AlN, O dopant on a N site, off-centre O configuration, q = -1, n_def = 1 × 10^20 cm^-3, phonon–electron scattering omitted; HSE06 (partly with r2SCAN force constants) + T-matrix and Boltzmann transport (remark: the same calculation in r2SCAN missed its lab check on dopants that give free carriers; the defect's scattering is probably a little low); mean phonon-defect scattering rate from the force-constant change alone (2 THz): 92 ns⁻¹; mean phonon-defect scattering rate from the force-constant change alone (3 THz): 44 ns⁻¹; mean phonon-defect scattering rate from the force-constant change alone (4 THz): 29 ns⁻¹; mean phonon-defect scattering rate from the force-constant change alone (6 THz): 120 ns⁻¹; mean phonon-defect scattering rate from the force-constant change alone (8 THz): 110 ns⁻¹; mean phonon-defect scattering rate from the force-constant change alone (12 THz): 120 ns⁻¹